{"formula": "the intermediate in the aqueous cleavage of the In-P bond of In(OH)2(H2O)-PH2 (a cluster model of InP) by OH⁻", "case": "2 further explicit waters, etchant at 1 mol/L, hydrolysis; at this point: with the bond broken and no new group other than water on the metal", "xc": "ωB97M-V/SMD//B3LYP-D4", "bond order (Wiberg) of the In–P linkage to the departing fragment": 0.04, "IAO-derived charge of the indium center [e]": 1.57, "IAO charge q(P) of the leaving atom [e]": -0.68}